Computed values

formula, symmetry, system, theory, result, experiment
CuHg2GaTe4, I-42m, -, DFT-HSE06, calculated band gap 0.59 eV, -
Fe4Co3As, Im-3m, -, DFT-r2SCAN, net magnetization 2.09 Bohr magnetons per atom, -
LiBaAuC4, C2, -, DD-r2SCANH with spin-orbit coupling, "smallest vertical gap relative to the band gap Eg, both from DD-r2SCANH 0.07 eV", -
low-temperature trivanadium pentoxide, -, transition: Curie, "r2SCAN+U fit to orders, Monte Carlo", Curie temperature from energy mapping 141 K, -
vanadium(IV) oxychloride (VOCl2), C2/c, -, r2SCAN+rVV10, density ρ 3.08 g/cm3; energy above the lowest-energy combination of other phases -52 meV per atom; cohesive energy 4.59 eV per atom, "VOCl2 (Immm): density = 2.88 g/cm³ (293 K, pycnometry)"
silver monofluoride (AgF), C2/c, -, DFT-r2SCAN, density ρ 7.38 g/cm3; energy above the lowest-energy combination of other phases 11 meV per atom; cohesive energy 3.02 eV per atom, "AgF (Fm-3m): cohesive energy = 571 kJ/mol (heats of formation); AgF (rock salt (B1), Fm-3m): density = 7.076 g/cm³"
Ag3O, P-31m, -, DFT-r2SCAN, net magnetization 0.00 Bohr magnetons per atom, -
Na2AgSb, P63/mmc, -, DFT-HSE06, calculated direct band gap 0.46 eV, -